Simulation summary

| Compound | Space group | Theory | Bulk modulus B [GPa] |
|---|---|---|---|
| ZnBeGeSiAs₄ | I-4, No. 82 | DFT (PBEsol) | 75 |
| BiIn₄CaSb | Cm, No. 8 | DFT (PBEsol) | 42 |